Simulation summary

crystal, space group, case, method, remark, valence band maximum below the vacuum level [eV]
CdZn2SeTe2, I-4m2, "(100) surface, 8.6 Å film", TASK, -, 5.46
ZrAl2PbO6, P-3m1, "(10-10)-oriented surface, thickness t = 6.0 Å", HSEsol, -, 5.96
CdSiN2, Pna2_1, "(010)-oriented surface, thickness t = 13.3 Å", r2SCAN meta-GGA, -, 5.72
ScCa2SbO6, P2_1/c, "(010)-oriented surface, thickness t = 5.6 Å", r2SCAN meta-GGA, -, 5.79
CaBa2SeO6, Fm-3m, "(110)-oriented surface, thickness t = 5.8 Å", r2SCAN meta-GGA, -, 4.89
Pd3PtSe8, C2/m, "freestanding sheet, thickness 1 layer", rVV10, -, 5.63
TiV2O5, Cmcm, "(001)-oriented surface, thickness t = 4.9 Å", HISS, doubtful: this k-mesh is coarse for a metal, 5.72
Bi2MnMgS4Br2, C2/m, "(110)-oriented surface, thickness t = 11.1 Å", TASK, not the ground state, 5.69
WMo2Se3Te3, -, sheet, mTASK, doubtful, 4.67
ScNaS2, R-3m, "(11-20)-oriented surface, thickness t = 7.4 Å", DFT-LDA, -, 5.44
Al2GaPSb2, Cm, "(010)-oriented surface, thickness t = 10.5 Å", DFT-LDA, -, 5.06
ZrSeTe, C2/m, "freestanding sheet, thickness 1 layer", HSE06+D3(BJ), -, 5.28